First-principles data

When Mo3Sb2Ti3 (space group R32) is calculated with DFT (r2SCAN), the unscreened plasma energy of free electrons is 1.54 eV, the least unscreened plasma energy over polarisations is 1.48 eV, the lowest plasmon is 20.30 eV, the sunlight absorbed by an opaque piece is 40 %, the daylight through a 10 nm film is 13 % and the width of hyperbolic range is 0.00 eV.